Computed values

| Crystal | System | Method | Remark | Result |
|---|---|---|---|---|
| amorphous Al2O3 surface with an OH density of 7.2 nm⁻² | reaction O-[C3H9Si]* + MoO2Cl2 → O-MoOCl2(O[C3H9Si])* at a full inhibitor layer of chlorotrimethylsilane (bound by SiMe3Cl + H* → SiC3H9* + HCl; 2.7 per nm²), 1.11 nm² slab cell, gas phase at 10 Pa | transition-state theory on rev-vdW-DF2//r²SCAN+rVV10 | not checked against measurements; one patch of a glass that a learned potential made; the slab has a lower form; with estimated vibrations | decadic logarithm of the rate coefficient in s⁻¹ for reaction out of the adsorbed state at 400 °C 2.2 |
| α-cristobalite SiO2(101) surface with 4.9 Si-H groups per nm² | reaction BuSH → SBu* + H* (by S-H scission, opening one of the surface's Si-O bonds; BuSH = butanethiol), 1.63 nm² slab cell, gas phase at 10 Pa | transition-state theory on ωB97M-V//r²SCAN+rVV10 | r2SCAN+rVV10 missed its lab check on sticking probabilities; with estimated vibrations | decadic logarithm of the rate coefficient in s⁻¹ for reaction out of the adsorbed state at 250 °C -6.8 |
| amorphous HfO2 surface with an OH density of 6.7 nm⁻² | reaction Ru(tmm)(CO)3 → Ru(tmm)(CO)2* + CO (Ru(tmm)(CO)3 = tricarbonyl(trimethylenemethane)ruthenium) at a full inhibitor layer of acetylacetone (enol) (bound by Hacac + OH* → C5H7O2* + H2O; 3.3 per nm²), 1.19 nm² slab cell, gas phase at 10 Pa | transition-state theory on optB88-vdW//r²SCAN+rVV10 | not checked against measurements; from a constrained structure, not a true saddle; one patch of a glass that a learned potential made; with estimated vibrations | decadic logarithm of the rate coefficient in s⁻¹ for reaction out of the adsorbed state at 250 °C -26.2 |
| Mo (110), bare | reaction OctPO3H2 → C8H18O3P* + H* (by C-H scission; OctPO3H2 = octylphosphonic acid), 1.54 nm² slab cell, gas phase at 10 Pa | transition-state theory on rev-vdW-DF2//r²SCAN+rVV10 | this method missed its lab check on sticking probabilities; crowded by its periodic images; with estimated vibrations | decadic logarithm of the rate coefficient in s⁻¹ for reaction out of the adsorbed state at 250 °C 7.1 |
| W (110), bare | reaction [C4H12NSi]* + HfCp(NMe2)3 → NMe2* + [C4H12NSi]Hf(C5H5)(NMe2)2* (HfCp(NMe2)3 = (cyclopentadienyl)tris(dimethylamido)hafnium) at a full inhibitor layer of bis(dimethylamino)dimethylsilane (bound by SiMe2(NMe2)2 → SiC4H12N* + C2H6N*; 1.3 per nm²), 1.48 nm² slab cell, gas phase at 10 Pa | transition-state theory on optB88-vdW//r²SCAN+rVV10 | not checked against measurements; from a constrained structure, not a true saddle; with estimated vibrations | decadic logarithm of the rate coefficient in s⁻¹ for reaction out of the adsorbed state at 250 °C -30.0 |
| Cu2O(100) with 5.6 bridging OH/nm² (model of native copper oxide) | reaction [C4H12NSi]* + Ru(tmm)(CO)3 → [C4H12NSi]Ru(tmm)(CO)2* + CO (Ru(tmm)(CO)3 = tricarbonyl(trimethylenemethane)ruthenium) at a full inhibitor layer of bis(dimethylamino)dimethylsilane (bound by SiMe2(NMe2)2 + H* → SiC4H12N* + C2H7N; 1.4 per nm²), 1.43 nm² slab cell, gas phase at 10 Pa | transition-state theory on rev-vdW-DF2//r²SCAN+rVV10 | not checked against measurements; an unconfirmed saddle; with estimated vibrations | decadic logarithm of the rate coefficient in s⁻¹ for reaction out of the adsorbed state at 250 °C -7.3 |
| NH2/NH-terminated amorphous Si3N4 (4.3 NH2/nm², 4.3 NH/nm²) | reaction Mo(CO)6 → Mo(CO)5* + CO at a full inhibitor layer of CF3COOH (bound by CF3COOH + NH2* → C2O2F3* + NH3; 3.4 per nm²), less one molecule per cell,, 1.16 nm² slab cell, gas phase at 10 Pa | transition-state theory on HSE06-D3(BJ)//r²SCAN+rVV10 | not checked against measurements; its edge-sharing tetrahedra may be unusually reactive; one patch of a glass that a learned potential made; the slab has a lower form; with estimated vibrations | decadic logarithm of the rate coefficient in s⁻¹ for reaction out of the adsorbed state at 250 °C -2.6 |
| Cu (111), bare | reaction HfI4 → HfI4* (between the inhibitors) at a full inhibitor layer of acetylacetone (enol) (bound by Hacac → C5H7O2* + ½ H2; 2.7 per nm²), 1.48 nm² slab cell, gas phase at 10 Pa | transition-state theory on rev-vdW-DF2//r²SCAN+rVV10 | not checked against measurements; from a constrained structure, not a true saddle; the inhibitors move aside, over an unknown barrier; the top may be a constrained point on the way into the layer; with estimated vibrations | decadic logarithm of the rate coefficient in s⁻¹ for reaction out of the adsorbed state at 250 °C 8.9 |
| Ru (0001), bare | reaction Hf(OtBu)4 → Hf(OtBu)3* + OtBu* (Hf(OtBu)4 = tetrakis(tert-butoxo)hafnium) at a full inhibitor layer of (dimethylamino)trimethylsilane (bound by SiMe3(NMe2) → SiC5H14N* + ½ H2; 1.9 per nm²), less one molecule per cell,, 1.57 nm² slab cell, gas phase at 10 Pa | transition-state theory on rev-vdW-DF2//r²SCAN+rVV10 | not checked against measurements; an unconfirmed saddle; with estimated vibrations | decadic logarithm of the rate coefficient in s⁻¹ for reaction out of the adsorbed state at 250 °C -3.0 |
| amorphous TiO2 surface with an OH density of 4.1 nm⁻² | reaction HfCp2Cl2 → Hf(C5H5)2Cl* + Cl* (HfCp2Cl2 = dichlorobis(cyclopentadienyl)hafnium), 1.46 nm² slab cell, gas phase at 10 Pa | transition-state theory on ωB97M-V//r²SCAN+rVV10 | r2SCAN+rVV10 missed its lab check on sticking probabilities; one patch of a glass that a learned potential made | decadic logarithm of the rate coefficient in s⁻¹ for reaction out of the adsorbed state at 250 °C 11.6 |
| hydroxylated m-ZrO2(-111) with 4.5 × 10¹⁴ bridging OH/cm² | reaction O-[C3H9Si]* + Zr(NMe2)4 → O-Zr(NMe2)3* + [C3H9Si]NMe2 (Zr(NMe2)4 = tetrakis(dimethylamido)zirconium) at a full inhibitor layer of (dimethylamino)trimethylsilane (bound by SiMe3(NMe2) + H* → SiC3H9* + C2H7N; 3.0 per nm²), less one molecule per cell,, 1.33 nm² slab cell, gas phase at 10 Pa | transition-state theory on optB88-vdW//r²SCAN+rVV10 | not checked against measurements; from a constrained structure, not a true saddle; the top may be a constrained point on the way into the layer; with estimated vibrations | decadic logarithm of the rate coefficient in s⁻¹ for reaction out of the adsorbed state at 250 °C -1.2 |
| bare Co(0001) | reaction Ru(tmm)(CO)3 → C7H5O3Ru* + H* (by C-H scission; Ru(tmm)(CO)3 = tricarbonyl(trimethylenemethane)ruthenium) at a full inhibitor layer of (dimethylamino)trimethylsilane (bound by SiMe3(NMe2) → SiC5H14N* + ½ H2; 2.0 per nm²), 1.47 nm² cell, gas at 10 Pa | transition-state theory on rev-vdW-DF2//r²SCAN+rVV10 | not checked against measurements; from a constrained structure, not a true saddle; the inhibitors move aside, over an unknown barrier; the top may be a constrained point on the way into the layer; with estimated vibrations | decadic logarithm of the rate coefficient in s⁻¹ for reaction out of the adsorbed state at 250 °C 5.2 |
| amorphous InGaZnO4 with 6.9 OH per nm² | reaction O-[C3H9Si]* + HfCl4 → O-HfCl3* + [C3H9Si]Cl at a full inhibitor layer of (dimethylamino)trimethylsilane (bound by SiMe3(NMe2) + H* → SiC3H9* + C2H7N; 3.4 per nm²), 1.16 nm² cell, gas at 10 Pa | transition-state theory on optB88-vdW//r²SCAN+rVV10 | not checked against measurements; one patch of a glass that a learned potential made; the slab has a lower form; with estimated vibrations | decadic logarithm of the rate coefficient in s⁻¹ for reaction out of the adsorbed state at 250 °C -8.0 |
| TiN(100) (clean surface) | reaction [CH3O]* + Ru(EtCp)2 → EtCp* + [CH3O]Ru(EtCp) (Ru(EtCp)2 = bis(ethylcyclopentadienyl)ruthenium) at a full inhibitor layer of trimethoxy(propyl)silane (bound by Si(nPr)(OMe)3 → SiC5H13O2* + CH3O*; 1.7 per nm²), less one molecule per cell,, 1.78 nm² slab cell, gas phase at 10 Pa | transition-state theory on rev-vdW-DF2//r²SCAN+rVV10 | not checked against measurements; an unconfirmed saddle; its electronic state is in doubt; with estimated vibrations | decadic logarithm of the rate coefficient in s⁻¹ for reaction out of the adsorbed state at 250 °C -8.5 |